Computed values

cyclo[CH2CH2CH2CH2CHCH]* → cyclo[CH2CH2CH2CHCHCH]* + H* on Mo(110) by RPBE//rev-vdW-DF2 → ETS − EIS, with the adsorbed reactant as initial state 0.32 eV, apparent activation energy relative to the gas-phase reactant -0.02 eV
a-HfO2 with a surface OH coverage of 6.7 per nm², reaction Hf(NMe2)4 → HfC8H24N4(H)* (in which the surface's O-H bond parts, with what it took from the surface in brackets; Hf(NMe2)4 = tetrakis(dimethylamido)hafnium) at a full inhibitor layer of butylphosphonic acid (bound by BuPO3H2 + OH* → PC4H10O3* + H2O; 3.3 per nm²), simulation cell cross-section 1.19 nm² by optB88-vdW//r2SCAN+rVV10 (remark: not checked against measurements; a product has no bond to the surface, and might desorb; one patch of a glass that a learned potential made) → E(adsorbed products) − E(separated reactants) -0.11 eV
amorphous InGaZnO_x (In/Ga/Zn molar ratio 4/2/3), O atom (bonded to 2 In and 1 Ga; 3.42 Å from the defect) at interstitial H (charge -1; as a hydroxyl; nearest metals Ga at 2.4 Å, Zn at 2.5 Å, Ga at 2.8 Å, Ga at 2.9 Å and In at 3.0 Å) by r2SCAN (remark: not checked against measurements; a learned potential made the glass; it may ionize in a larger cell; metals trap two of the electrons, and in HSE06 such forms are almost never as stable as charge +1; includes a lasting rearrangement of the glass; without the cell's charged background, about 0.2 eV higher per unit of positive charge; with the core hole its sign may differ) → initial-state O 1s core-level shift (CLS) from the mean O binding energy in the defect-free film 0.13 eV, defect-induced initial-state shift in the O 1s binding energy of the same atom -0.02 eV
BN (F-43m), vacancy of B next to a vacancy of N, charge -2, atom: B with 4 N at 1.47 to 1.62 Å, 2.5 Å from the defect by HSE06 ΔSCF on r2SCAN geometries (remark: such values missed their lab check, which had only other elements) → ΔEB(B 1s) relative to the perfect crystal -1.81 eV
bixbyite dysprosium oxide, As in an interstitial position by DD-RSH-CAM (remark: a lower state may be missing; an unsure finite-size correction; the host's gap may be too wide; this method missed its lab check; 4f levels left out) → transition level (+5/+3) above Ev 1.94 eV, transition level (+5/+3) below Ec 4.80 eV
aqueous GeH(GeH3)F–H + F⁻ reaction (Ge–H scission, cluster model of germanium), 3 extra explicit H2O, [etchant] = 1 M, associative pathway by ωB97M-V/SMD//B3LYP-D4 (remark: this method missed its lab check; no saddle was found, so a constrained structure stands in for it; in ωB97M-V/SMD it lies below a neighboring minimum, so is no barrier from that side) → free energy of the Ge–F bond-forming transition state TS1 relative to the isolated reactants at 25 °C 34.1 kJ mol⁻¹
gas-phase insertion reaction of SiF2 with SiCl4 giving SiCl3SiClF2 by PW6B95-D3(BJ)//ωB97X-D3(BJ) (remark: the same calculation in ωB97M-V missed its lab check on activation energies) → enthalpy barrier at 298 K with respect to the free reactants on the singlet potential energy surface 60.5 kJ mol⁻¹
bare Rh(111) surface, surface Rh atom (bonded to 9 Rh, and to Si of the adsorbate; 0.1 Å above the adsorbate-free surface's top heavy atom) beside reacted SiH3 (split into SiH (on Rh) and 2 × H (on Rh)), at a coverage of 1.01/nm² by PBEsol ΔSCF on r2SCAN+rVV10 geometries (remark: its lab check passed, but had no case like this; other products may be lower) → Rh 3d5/2 core-electron binding energy (CEBE) from EF on a scale anchored to one measured line 306.93 eV, Rh 3d5/2 core-level shift with respect to the substrate line -0.28 eV
dissociative attachment process e + SO2Br2 → O⁻ + SOBr2 in the gas phase by ωB97M-V//ωB97X-D3(BJ) (remark: not checked against measurements) → thermochemical onset at 0 K 2.46 eV
the gas-phase dissociation GaH(OEt)⁺ → Ga(OEt) + H⁺ by ωB97M-V//ωB97X-D3(BJ) (remark: not checked against measurements) → dissociation energy at 0 K 7.58 eV
Si at the symmetric Σ9 (221)[1-10] tilt GB in Cu (fcc), substitutional (Cu replaced), solute loading 1.3 atoms per nm² by LAK + Landauer transport (remark: the same calculation in r2SCAN missed its lab check on pure metals' clean boundaries; may not be converged) → segregation-induced change in GB specific resistance 0.021 fΩ m², resistance-area product 0.276 fΩ m², ⟨R⟩, average electron reflection probability 23.9 %, Landauer–Büttiker conductance per unit area 0.8662 ×10¹⁵ S/m²
two-atom system of uncharged Ti and Ge in free space, CM-frame energies, classical scattering off the repulsive wall of the lowest electronic state found by scalar-relativistic MP2 (remark: not checked against measurements; less sure, as one determinant describes the pair poorly) → diffusion cross-section Q⁽¹⁾ at E = 100 eV 3.70 Å², diffusion cross-section Q⁽¹⁾ at E = 300 eV 2.22 Å², diffusion cross-section Q⁽¹⁾ at E = 1000 eV 1.11 Å², diffusion cross-section Q⁽¹⁾ at E = 3000 eV 0.566 Å²